DFT results

According to r2SCAN, Fe2 In1 [No. 164] has a single-crystal elastic constant C12 of 92.09 GPa, a single-crystal elastic constant C13 of 67.42 GPa, a single-crystal elastic constant C33 of 242.4 GPa, a single-crystal elastic constant C44 of 57.00 GPa, a maximum local spin moment of 2.747 Bohr magnetons and a ν (Hill average) of 0.315. At the r²SCAN+SOC level, La1 Pd5 [No. 216] (at the lattice parameters of LaCu5) shows a near-Fermi-level density of states (DOS, window half-width ≈ 0.2 eV) of 0.709 states/eV per atom. According to PET-OMat-S (machine-learned potential), Au1 Br1 Cu1 I1 [No. 156] has a frequency of the lowest Γ-point optical mode (negative values denote imaginary frequencies) of -28.59 cm⁻¹. According to PBEsol+DMFT, As2 Mg2 Mn1 O8 [No. 2] has a maximum dynamically screened moment of a d shell in the paramagnetic state of 4.845 Bohr magnetons and an instantaneous d-shell moment (maximum over sites) of 4.861 Bohr magnetons. According to rev-vdW-DF2, ScPS4 [P-1] (-2.25% biaxial strain in the (001) plane) has an average volume per atom of 21.1 Å³/atom. According to SevenNet-l3i5 (machine-learned potential), Cu3 Ir2 Ni1 [No. 47] has an average volume per atom of 12.9 Å³/atom. At the r2SCAN level, Pd5 Si2 [No. 15] shows a cell length a of 12.91 Å, a b-axis length of 5.856 Å, a cell length c of 5.513 Å, a crystal density of 9.461 g cm⁻³, an avg. NN distance rNN of 2.370 Å and a conventional-cell β of 97.75 deg. According to r2SCAN, K2VBr6 [Fm-3m] (spins alternating (111) planes) has a net magnetization of 0.00 μ_B/atom.